formula; space group; case; theory; remark; result
InNaSb; No. 1; neutral Na interstitial, periodic cell with 36 atoms; r2SCAN; -; largest displacement of a host atom 2.106 angstrom
Mg2Cd3STe4; R3m; (11-20) surface, 8.9 Å film; rSCAN; -; E_vac − E_CBM 3.6 eV
Ba2MgUO6; Fm-3m; F substituting for O, 1 in 18; PBEsol; -; "computed maximum gap around the Fermi energy 2.180 eV; computed energy separation between the highest filled and lowest empty states 0.000 eV"
AlGa5P5As; No. 156; substitutional Sn on the P site (site 1 of 5), sublattice concentration 1/15; r2SCAN; -; substitution energy E_sub 2.3 eV
ordered Sr0.5Ca0.5Y2O4; No. 38; -; SevenNet-0 (machine-learned potential); -; "polycrystalline transverse sound velocity 2.827 km s⁻¹; θ_D from elastic constants 384.1 K"
ordered RuAl1.5Ga0.5; No. 5; -; HSE06; doubtful: two programs disagree under PBEsol; excess enthalpy over a mechanical mixture of Fddd RuAl2 and Fddd RuGa2 -5.813 meV per atom
AlCu2Ti(10-10) surface; No. 194; 10.6 Å slab; HSE06; doubtful: it includes the strain energy of another functional's geometry; surface formation energy 2.3 J/m²
Zr2Co2Au; P4/mbm; -; PBEsol; without LO-TO splitting; highest optical phonon frequency at Γ 234 cm⁻¹
CoFe6(0001) surface; No. 166; 11.3 Å slab; HISS; doubtful: the cells may be in different spin or electronic states, so their differences needn't come from the stated change; WF 4.0 eV
Sc4PtCu2Ga; R-3m; W substituting for Sc (14-fold site), 1 in 16; r²SCAN+SOC; -; electronic DOS in a window of about ±0.4 eV centered on the Fermi energy 0.614 states/eV per atom
In8Pt6Si; No. 148; -; MS-B86bl; -; formation enthalpy -0.5 eV atom⁻¹
Ca2MgPAs; Cmc21; neutral As vacancy, 30-atom cell, from the pure elements; r2SCAN; -; defect formation energy 4.4 eV